Simulation summary

tetragonal Ta4WMn (space group P4/mmm) by DFT-r2SCAN → Ta 5d orbital occupancy per atom 4.0, Ta 5d-band center vs. E_F (occupied states) -2.13 eV, W 5d orbital occupancy per atom 5.1, W 5d-band center vs. E_F (occupied states) -2.11 eV, Mn 3d orbital occupancy per atom 5.9, Mn 3d-band center vs. E_F (occupied states) -1.63 eV
cubic Mg16GaAl12 (space group I-43m) by DFT-r2SCAN → Ga 4s orbital occupancy per atom 1.6, Ga 4s-band center vs. E_F (occupied states) -4.85 eV, Ga 4p orbital occupancy per atom 1.9, Ga 4p-band center vs. E_F (occupied states) -4.20 eV, Al 3p orbital occupancy per atom 3.0, Al 3p-band center vs. E_F (occupied states) -3.27 eV
monoclinic La3Al2Ge4 (space group C2/m) by DFT-r2SCAN → La 5d orbital occupancy per atom 2.2, La 5d-band center vs. E_F (occupied states) -2.43 eV, La 4f orbital occupancy per atom 0.2, La 4f-band center vs. E_F (occupied states) -1.82 eV, Al 3p orbital occupancy per atom 1.9, Al 3p-band center vs. E_F (occupied states) -4.20 eV
orthorhombic TlBa2BiS5 (space group Cmc2_1) by r2SCAN+rVV10 → Tl 6s orbital occupancy per atom 1.2, occupied Tl 6s band centre relative to the VBM -6.54 eV, Tl 6p orbital occupancy per atom 1.5, Ba 5p orbital occupancy per atom 6.0, occupied Ba 5p band centre relative to the VBM -12.01 eV, Bi 6s orbital occupancy per atom 1.9
orthorhombic LaAgIn6 (space group Cmmm) by DFT-r2SCAN → La 5d orbital occupancy per atom 2.5, La 5d-band center vs. E_F (occupied states) -2.22 eV, La 4f orbital occupancy per atom 0.1, La 4f-band center vs. E_F (occupied states) -1.20 eV, Ag 4d orbital occupancy per atom 9.8, Ag 4d-band center vs. E_F (occupied states) -4.94 eV
orthorhombic V2MoO8 (space group Cmm2) by r2SCAN+rVV10 → V 3d orbital occupancy per atom 2.9, occupied V 3d band centre relative to the VBM -3.51 eV, Mo 4d orbital occupancy per atom 3.3, occupied Mo 4d band centre relative to the VBM -4.86 eV, O 2p orbital occupancy per atom 4.7, occupied O 2p band centre relative to the VBM -2.72 eV
cubic Ru2VGa (space group Fm-3m) by DFT-r2SCAN → Ru 4d orbital occupancy per atom 7.4, Ru 4d-band center vs. E_F (occupied states) -2.98 eV, V 3d orbital occupancy per atom 3.7, V 3d-band center vs. E_F (occupied states) -2.95 eV, Ga 4s orbital occupancy per atom 1.1, Ga 4s-band center vs. E_F (occupied states) -7.81 eV
tetragonal Sr2Rh4ZnSb3 (space group P-4m2) by DFT-r2SCAN → Rh 4d orbital occupancy per atom 8.6, Rh 4d-band center vs. E_F (occupied states) -2.48 eV, Zn 3d orbital occupancy per atom 10, Zn 3d-band center vs. E_F (occupied states) -7.27 eV, Sb 5s orbital occupancy per atom 1.6, Sb 5s-band center vs. E_F (occupied states) -10.19 eV
orthorhombic Sc2TiIn (space group Cmcm) by DFT-r2SCAN → In 5p orbital occupancy per atom 3.0, In 5p-band center vs. E_F (occupied states) -1.85 eV
orthorhombic MnFe5Rh6 (space group Cmmm) by DFT-r2SCAN → Mn 3d orbital occupancy per atom 5.5, Mn 3d-band center vs. E_F (occupied states) -2.83 eV, Fe 3d orbital occupancy per atom 6.4, Fe 3d-band center vs. E_F (occupied states) -4.15 eV, Rh 4d orbital occupancy per atom 8.4, Rh 4d-band center vs. E_F (occupied states) -3.23 eV
monoclinic Mg2MnTiN4 (space group P2/m) by DFT-r2SCAN → Mn 3d orbital occupancy per atom 5.0, occupied Mn 3d band centre relative to the VBM -3.63 eV, Ti 3d orbital occupancy per atom 2.2, occupied Ti 3d band centre relative to the VBM -3.66 eV, N 2p orbital occupancy per atom 4.5, occupied N 2p band centre relative to the VBM -3.25 eV
monoclinic VMnSi4 (space group C2/m) by DFT-r2SCAN → V 3d orbital occupancy per atom 4.3, V 3d-band center vs. E_F (occupied states) -1.93 eV, Mn 3d orbital occupancy per atom 6.2, Mn 3d-band center vs. E_F (occupied states) -2.04 eV, Si 3p orbital occupancy per atom 2.8, Si 3p-band center vs. E_F (occupied states) -4.91 eV
Sc2NiP2 (space group P63/mmc) by DFT-r2SCAN → Sc 3d orbital occupancy per atom 1.8, Sc 3d-band center vs. E_F (occupied states) -2.74 eV, Ni 3d orbital occupancy per atom 8.9, Ni 3d-band center vs. E_F (occupied states) -2.11 eV, P 3p orbital occupancy per atom 4.1, P 3p-band center vs. E_F (occupied states) -3.55 eV
rhombohedral TlGdTe2 (space group R-3m) by r2SCAN+rVV10 → Tl 6s orbital occupancy per atom 1.9, occupied Tl 6s band centre relative to the VBM -5.29 eV, Tl 6p orbital occupancy per atom 1.0, Gd 5d orbital occupancy per atom 1.9, Gd 4f orbital occupancy per atom 7.1, occupied Gd 4f band centre relative to the VBM -5.93 eV
tetragonal RaSrCu2O4 (space group P4/mmm) by r2SCAN+U → Cu 3d orbital occupancy per atom 9.3, occupied Cu 3d band centre relative to the VBM -4.09 eV, O 2p orbital occupancy per atom 5.3, occupied O 2p band centre relative to the VBM -2.09 eV
hexagonal Ca6RuTe2 (space group P-62m) by r2SCAN+rVV10 → Ru 4d orbital occupancy per atom 8.3, Ru 4d-band center vs. E_F (occupied states) -1.20 eV, Te 5s orbital occupancy per atom 1.9, Te 5s-band center vs. E_F (occupied states) -12.43 eV, Te 5p orbital occupancy per atom 5.3, Te 5p-band center vs. E_F (occupied states) -4.13 eV
monoclinic Li3MnBr6 (space group P2_1/c) by r2SCAN+U+rVV10 → Mn 3d orbital occupancy per atom 5.1, occupied Mn 3d band centre relative to the VBM -3.74 eV, Br 4p orbital occupancy per atom 5.6, occupied Br 4p band centre relative to the VBM -1.63 eV
tetragonal CuAgAuZn (space group I-4m2) by DFT-r2SCAN → Zn 3d orbital occupancy per atom 10, Zn 3d-band center vs. E_F (occupied states) -7.78 eV
monoclinic Ba8PtGa2 (space group C2/m) by r2SCAN+rVV10 → Ga 4p orbital occupancy per atom 3.2, Ga 4p-band center vs. E_F (occupied states) -0.88 eV
monoclinic C12H11BrO2 (space group P2_1) by r2SCAN+rVV10 → Br 4p orbital occupancy per atom 5.0, occupied Br 4p band centre relative to the VBM -2.34 eV
LT-TbTiGe by DFT-r2SCAN → Tb 5d orbital occupancy per atom 2.1, Tb 5d-band center vs. E_F (occupied states) -1.77 eV, Ti 3d orbital occupancy per atom 2.8, Ti 3d-band center vs. E_F (occupied states) -1.29 eV, Ge 4s orbital occupancy per atom 1.4, Ge 4s-band center vs. E_F (occupied states) -8.54 eV
monoclinic Ac2FeInO6 (space group C2/m) by r2SCAN+U → Fe 3d orbital occupancy per atom 5.6, occupied Fe 3d band centre relative to the VBM -5.91 eV, In 5s orbital occupancy per atom 0.4, occupied In 5s band centre relative to the VBM -5.66 eV, In 5p orbital occupancy per atom 0.6, occupied In 5p band centre relative to the VBM -3.74 eV
orthorhombic LaPd2Au10 (space group Fmmm) by DFT-r2SCAN → La 5d orbital occupancy per atom 1.9, La 5d-band center vs. E_F (occupied states) -3.57 eV, La 4f orbital occupancy per atom 0.2, La 4f-band center vs. E_F (occupied states) -2.58 eV, Pd 4d orbital occupancy per atom 9.4, Pd 4d-band center vs. E_F (occupied states) -2.53 eV
orthorhombic Pb2AcAgS4 (space group Cmcm) by r2SCAN+rVV10 → Ag 4d orbital occupancy per atom 9.8, occupied Ag 4d band centre relative to the VBM -3.87 eV, Pb 6s orbital occupancy per atom 1.9, occupied Pb 6s band centre relative to the VBM -6.99 eV, Pb 6p orbital occupancy per atom 1.5, Ac 6d orbital occupancy per atom 1.7
Sr2MgPd4Ge3 (space group P-4m2) by DFT-r2SCAN → Pd 4d orbital occupancy per atom 9.4, Pd 4d-band center vs. E_F (occupied states) -3.43 eV, Ge 4s orbital occupancy per atom 1.6, Ge 4s-band center vs. E_F (occupied states) -8.73 eV, Ge 4p orbital occupancy per atom 3.2, Ge 4p-band center vs. E_F (occupied states) -2.92 eV
tetragonal Cs3Li2GaMo4O16 (space group I-42d) by DFT-r2SCAN → Mo 4d orbital occupancy per atom 3.4, occupied Mo 4d band centre relative to the VBM -3.15 eV, O 2p orbital occupancy per atom 4.8, occupied O 2p band centre relative to the VBM -1.55 eV
tetragonal ErCu2Ge2 (space group I4/mmm) by DFT-r2SCAN → Ge 4p orbital occupancy per atom 3.3, Ge 4p-band center vs. E_F (occupied states) -3.75 eV
orthorhombic Ba2Pd5Ga4 (space group Fmmm) by DFT-r2SCAN → Ga 4p orbital occupancy per atom 2.2, Ga 4p-band center vs. E_F (occupied states) -2.81 eV
Cs2VPoSe2 (space group C2/m) by r2SCAN+rVV10 → Se 4p orbital occupancy per atom 4.8, occupied Se 4p band centre relative to the VBM -2.46 eV
hexagonal KCrO2 (space group P6_3/mmc) by r2SCAN+U → K 3p orbital occupancy per atom 5.9, occupied K 3p band centre relative to the VBM -13.63 eV, Cr 3d orbital occupancy per atom 4.1, occupied Cr 3d band centre relative to the VBM -2.00 eV, O 2p orbital occupancy per atom 5.1, occupied O 2p band centre relative to the VBM -3.04 eV
CaYAgSe3 (space group P21/m) by r2SCAN+rVV10 → Ag 4d orbital occupancy per atom 9.8, occupied Ag 4d band centre relative to the VBM -4.22 eV, Y 4d orbital occupancy per atom 1.9, Se 4p orbital occupancy per atom 4.9, occupied Se 4p band centre relative to the VBM -2.49 eV
monoclinic Ag6Si2O7 (space group C2/m) by DFT-r2SCAN → Ag 4d orbital occupancy per atom 9.8, occupied Ag 4d band centre relative to the VBM -2.66 eV, Si 3p orbital occupancy per atom 0.9, occupied Si 3p band centre relative to the VBM -5.58 eV, O 2p orbital occupancy per atom 5.2, occupied O 2p band centre relative to the VBM -4.13 eV